Calculated properties

[RPBE] chalcopyrite CuInSe2: c33 = 63.6 GPa, c44 = 29.1 GPa, c66 = 29.0 GPa
[rVV10] hexagonal RhPb (P6/mmm, no. 191): unit-cell parameter a = 5.813 Å, c lattice constant = 4.563 Å [lab value: a = 5.678, c = 4.428 Å (CoSn type, X-ray diffraction)]
[revPBE] cubic GaP: modulus of elasticity in shear (isotropic) = 50.2 GPa, polycrystalline elastic modulus E = 122 GPa, polycrystalline Poisson's ratio ν = 0.219, c11 = 120 GPa, c12 = 48.6 GPa, c13 = 48.6 GPa [lab value: shear modulus 56.5 GPa, Young's modulus 140 GPa, Poisson's ratio 0.31 (single crystal), C11 141.2 GPa (cubic ZnS structure), C12 62.53 GPa (zincblende, single crystal, 300 K, n-type, 1-8e16 cm-3)]
[DD-RSH-CAM] PrLuSe3 (Cmcm), on the r2SCAN+rVV10 structure (remark: 4f levels left out): calculated minimum vertical gap between the valence and conduction bands = 1.73 eV